crystal; system; theory; remark; Rh-O distance in the transition state (breaking bond) [Å]; magnitude of the transition state's imaginary frequency (rigid slab) [cm-1]; net Bader charge on the adsorbate in the transition state [e]; zero-point correction to the forward barrier [eV]
the reaction Rh(C2H4)2(acac)* → Rh(C2H4)2* + acac* on Rh(111); acac: acetylacetonate; rev-vdW-DF2; it probably has a faster way to split; 2.90; 41; -0.50; -0.05